Computed values

| Compound | Space group | System | Theory | Remark | Surface energy σ [J m-2] |
|---|---|---|---|---|---|
| Ti3In2 | R-3m | (10-11) surface, 7.8 Å film | MACE-MPA-0 (machine-learned potential) | - | 1.3 |
| AlLaSi2 | P-3m1 | (11-20) face, 10.4 Å thick layer | HISS+SOC | doubtful: it includes the strain energy of another functional's geometry | 1.0 |